First-principles data

With DFT-r2SCAN, we obtain for the nickel monoboride(110) surface (Pnma) (7.8 Å film) a work function of 5.3 eV.